formula & space group & case & method & remark & CBM depth below vacuum [eV] \\
\hline
BiAg2SbSe4(110) surface & Imma, No. 74 & 5.7 Å film & DFT-PBEsol & - & 3.67 \\
CsO3Cl(11-20) surface & R3m, No. 160 & 12.7 Å film & r2SCAN+rVV10 & - & 0.82 \\
Sn2Pb3S4Se(110) surface & I4mm, No. 107 & 11.7 Å film & hybrid DFT (HSE06) & - & 3.03 \\
CuMg4O5(110) surface & I4/mmm, No. 139 & 8.4 Å film & hybrid DFT (HSE06) & doubtful & 3.25 \\